DFT results

Task: estimate the r2SCAN meta-GGA result for Mo substituting for Al in rhombohedral LaAlO3 (R-3c) (1 in 8).
Answer: substitution energy 4.86 eV

Q: What does DFT (PBEsol) give for Al<sub>Ga</sub> in Ir<sub>7</sub>Ga (Fm-3m) (1 of 4 replaced)?
A: The substitution energy is -1.23 eV.

Q: What does OFR2 give for Ta<sub>Nb</sub> (3-fold site) in niobium nitride (P-62m) (1 of 18 replaced) (remark: doubtful: it includes the strain energy of another functional's geometry)?
A: The substitution energy is 0.04 eV.

Q: What does DFT (PBEsol) give for Cu<sub>Ti</sub> in hcp titanium (1 of 36 replaced)?
A: The substitution energy is 0.10 eV.

Q: What does DFT-LDA give for Fe<sub>W</sub> (next to 6 S) in WSSe (P-6m2) (1 of 8 replaced) (remark: doubtful: it includes the strain energy of another functional's geometry)?
A: The substitution energy is 2.74 eV.

Q: What does DFT (PBEsol) give for Cd<sub>Ag</sub> (site 2 of 2) in Ag<sub>3</sub>NbSe<sub>2</sub>Te<sub>2</sub> (Cmm2) (1 of 12 replaced)?
A: The substitution energy is 0.52 eV.

Q: What does AM05 give for Pd<sub>In</sub> in cadmium indate (I4<sub>1</sub>/amd) (1 of 8 replaced) (remark: doubtful: it includes the strain energy of another functional's geometry)?
A: The substitution energy is 3.44 eV.

Q: What does r2SCAN meta-GGA give for Ca<sub>Sr</sub> in Sr<sub>2</sub>Pd<sub>4</sub>InAs<sub>3</sub> (C222) (1 of 6 replaced)?
A: The substitution energy is 0.20 eV.

Q: What does HSE06 hybrid DFT give for Cu substituting for Ir (next to 2 In and 10 Ir) in Ir8In (I4/mmm) (1 in 24)?
A: The substitution energy is -0.04 eV.

Q: What does r2SCAN meta-GGA give for Sb<sub>Sn</sub> in Ca<sub>6</sub>Sn<sub>2</sub>NF (I4/mmm) (1 of 6 replaced)?
A: The substitution energy is -0.22 eV.

Task: estimate the DFT (PBEsol) result for Co<sub>Pt</sub> (next to 4 Cu and 8 Pt) in WPt<sub>6</sub>Cu (P4/mmm) (1 of 24 replaced).
Answer: substitution energy 0.60 eV

Task: estimate the HSE06 hybrid DFT result for Bi<sub>In</sub> in InSiTe<sub>3</sub> (P-31m) (1 of 6 replaced) (remark: doubtful: it includes the strain energy of another functional's geometry).
Answer: substitution energy 0.35 eV

Q: What does r2SCAN+D4 give for Bi<sub>Hg</sub> in ordered Hg<sub>0.25</sub>Zn<sub>0.75</sub>O (Pmn2<sub>1</sub>) (1 of 4 replaced) (remark: doubtful: it includes the strain energy of another functional's geometry)?
A: The substitution energy is -0.96 eV.

Task: estimate the HSE06 hybrid DFT result for Pd<sub>Ru</sub> in V<sub>5</sub>RuGe<sub>2</sub> (P-4m2) (1 of 4 replaced).
Answer: substitution energy 1.23 eV

Q: What does r2SCAN+rVV10+SOC give for Sb<sub>S</sub> (site 3 of 3) in ordered W<sub>0.75</sub>Mo<sub>0.25</sub>S<sub>0.75</sub>Te<sub>1.25</sub> (P1) (1 of 6 replaced) (remark: doubtful: it includes the strain energy of another functional's geometry)?
A: The substitution energy is 2.18 eV.

Task: estimate the HSE06 hybrid DFT result for Zn substituting for In (site 3 of 3) in In3GaAs4 (P-4m2) (1 in 12) (remark: doubtful: it includes the strain energy of another functional's geometry).
Answer: substitution energy 0.83 eV

Task: estimate the DFT-LDA result for Pb<sub>In</sub> (next to 2 P and 2 Te) in AgIn<sub>3</sub>P<sub>2</sub>Te<sub>2</sub> (P-4m2) (1 of 12 replaced) (remark: doubtful: it includes the strain energy of another functional's geometry).
Answer: substitution energy 1.13 eV

Task: estimate the PET-OMat-S (machine-learned potential) result for Cl substituting for S (site 1 of 2) in a sheet of TiS2I2 (1 in 12).
Answer: substitution energy 0.06 eV

Task: estimate the r2SCAN meta-GGA result for Sn<sub>In</sub> in cadmium indium selenide (I4<sub>1</sub>/amd) (1 of 8 replaced).
Answer: substitution energy 1.09 eV

Task: estimate the r2SCAN+rVV10 result for As substituting for Cd in Cd2SnO4 (Pbam) (1 in 8) (remark: doubtful: it includes the strain energy of another functional's geometry).
Answer: substitution energy 2.17 eV

Q: What does DFT-LDA give for Pb<sub>K</sub> in K<sub>2</sub>AuMnBr<sub>6</sub> (P-1) (1 of 6 replaced) (remark: doubtful: it includes the strain energy of another functional's geometry)?
A: The substitution energy is 2.18 eV.

Q: What does r2SCAN+D3(BJ) give for Sb<sub>Se</sub> in BSeS (P-1) (1 of 12 replaced)?
A: The substitution energy is 1.23 eV.

Task: estimate the vdW-DF3-opt2 result for Cd<sub>Sn</sub> in Cu<sub>5</sub>Sn (F-43m) (1 of 4 replaced) (remark: doubtful: it includes the strain energy of another functional's geometry).
Answer: substitution energy 0.10 eV

Task: estimate the r2SCAN meta-GGA result for Cd<sub>Zn</sub> in ZnIn<sub>3</sub>AsTe<sub>4</sub> (P1) (1 of 4 replaced).
Answer: substitution energy 0.05 eV

Q: What does r2SCAN meta-GGA give for Zn substituting for Al in Ce3AlC (Pm-3m) (1 in 8) (remark: doubtful)?
A: The substitution energy is 0.69 eV.

Task: estimate the PET-OMAD-S (machine-learned potential) result for La<sub>Ca</sub> (12-fold site) in Ca<sub>3</sub>Pd<sub>9</sub>B<sub>2</sub>Ge (P-3) (1 of 9 replaced).
Answer: substitution energy -0.13 eV

Task: estimate the MACE-MPA-0 (machine-learned potential) result for Si substituting for C in YScCS (R3m) (1 in 13).
Answer: substitution energy 0.80 eV

Task: estimate the DFT (PBEsol) result for Mg<sub>Ag</sub> in a sheet of Ag<sub>2</sub>TcBr<sub>6</sub> (1 of 8 replaced).
Answer: substitution energy -3.32 eV

Q: What does r2SCAN+D3(BJ)-ATM give for Au<sub>Zn</sub> in BaLa<sub>2</sub>ZnO<sub>5</sub> (I4/mcm) (1 of 4 replaced)?
A: The substitution energy is 4.45 eV.

Task: estimate the SevenNet-0 (machine-learned potential) result for F substituting for N (next to 6 Zr) in HfZr3N4 (P4/mmm) (1 in 16).
Answer: substitution energy 0.36 eV

Task: estimate the r2SCAN meta-GGA result for Cu<sub>Mn</sub> in TiMnAl<sub>2</sub> (P4/mmm) (1 of 8 replaced) (remark: doubtful).
Answer: substitution energy 0.21 eV

Task: estimate the HSE06 hybrid DFT result for Y substituting for Pd in δ-Pd2Al3 (P-3m1) (1 in 18).
Answer: substitution energy 3.81 eV